Calculated properties

PBE predicts that Ge3N4 (I-43d) has a computed largest gap near EF of 1.597 eV and a computed HOMO-LUMO gap of 1.597 eV.
rSCAN predicts that Pb incorporated on the In sublattice in wurtzite indium antimonide (P6₃mc, hexagonal) (dopant: Pb, 25%) has a computed HOMO-LUMO gap of 0.000 eV.
HSE06@PBE gives ordered ZnS₀.₅Se₀.₅ (Cm, monoclinic) a computed minimum vertical band gap of 2.765 eV.
PBEsol gives the (001) surface plane of Au₂Mn (I4/mmm, tetragonal) (8.6 Å slab) an E_vac − EF of 4.94 eV.
r²SCAN+D3(BJ) gives the (112̄0) surface plane of lithium antimonate (LiSbO₃) (R3̄, rhombohedral) (7.8 Å slab) an ionization potential (IP) of 7.66 eV.
PBE gives CoRu (P2/m, monoclinic) a separation of the closest pair of atoms of 2.530 Å.
PBEsol predicts that C substituting for N (site 2 of 2) in beta-Si3N4 (P63/m) (6.25% C) has a total spin moment ms of the cell of 1 μ_B and a highest spin moment of any atom of 0.343 μ_B.
WC predicts that the (010) surface plane of SnGe₅ (Imm2, orthorhombic) (d_slab = 18.5 Å, hydrogen termination) has an E_vac − E_CBM of 3.88 eV.